When CoRh (P-6m2) is calculated with r²SCAN, the bulk modulus is 243 GPa.
When SrMo₂O₅(SeO₃)₂ (P-1) is calculated with r²SCAN+rVV10, the elastic constant (C24) is -31.3 GPa, the elastic constant (C25) is -0.5 GPa, the elastic constant (C26) is 20.4 GPa, the elastic constant (C34) is -10.7 GPa, the elastic constant (C35) is 17.0 GPa and the elastic constant (C36) is 10.0 GPa.
When Ca₂Pt₃AuSn₄ (P-4m2) is calculated with r²SCAN, the mean Bader charge (Ca) is 1.47 e, the mean Bader charge (Pt) is -1.38 e, the mean Bader charge (Au) is -0.88 e and the mean Bader charge (Sn) is 0.52 e.
We ran r²SCAN on Co3InSn5 (P6/mmm) and found that its absorption of a small sphere in water (400 to 700 nm) is 11 μm²/μm³ and its absorption of a small sphere in water (700 to 1350 nm) is 3.5 μm²/μm³.
We ran r²SCAN on LaAuSi2 (Cmcm) and found that its resistivity times mean free path along worst axis is 39.1 ×10⁻¹⁶ Ω m².
We ran r²SCAN+rVV10 on SbPS (P1) and found that its hole mass (at 25° from [1−11]) is 0.32 m_e, its hole mass (at 11° from [10−1]) is 0.50 m_e and its hole mass (at 13° from the normal to the ac plane) is 0.80 m_e.
We ran r²SCAN+rVV10 on BiTiS₃ (Pnma) and found that its quadrupole coupling size (Ti) is 27.3 MHz and its highest NQR line (Ti) is 5.84 MHz.
We ran r²SCAN+rVV10 on LaAuTe (P4/nmm) and found that its interband ε2 (0.5 eV) is 3.0, its interband ε2 (0.75 eV) is 1.3, its interband ε2 (1 eV) is 2.3, its interband ε2 (1.25 eV) is 12, its interband ε2 (1.5 eV) is 16 and its interband ε2 (2 eV) is 13.
We ran r²SCAN+U+rVV10 on Rb₂InTiI₆ (P-1) and found that its mean electron mass is 3.00 m_e.
We ran HSE06 on (NH4)2PtBr6 (Fm-3m) and found that its calculated band gap is 1.95 eV.
When Zr₂TaTe₆ (C2/m) is calculated with r²SCAN+rVV10, the energy of formation is -0.82 eV/atom.
We ran GW (G0W0 from r²SCAN) on Mg₂OSe (Pmmn) and found that its calculated band gap is 4.52 eV.
We ran r²SCAN+rVV10 on LiPuSbS₄ (Imma) and found that its net moment is 0.00 μB/atom.
When CuCoTiS₄ (Imma) is calculated with r²SCAN, the plasma frequency is 0.46 eV, the rms Fermi velocity is 2.29 ×10⁵ m/s, the resistivity times mean free path is 574 ×10⁻¹⁶ Ω m², the lowest plasma frequency is 0.25 eV, the highest plasma frequency is 0.66 eV and the resistivity times mean free path along best axis is 298 ×10⁻¹⁶ Ω m².
We ran r²SCAN on V₅Mo₄Ru (P4/mmm) and found that its absorption of a small sphere in water (400 to 700 nm) is 9.4 μm²/μm³ and its absorption of a small sphere in water (700 to 1350 nm) is 3.6 μm²/μm³.
When C16H24CoKO10 (R3) is calculated with r²SCAN+rVV10, the volume is 10.0 Å³/atom.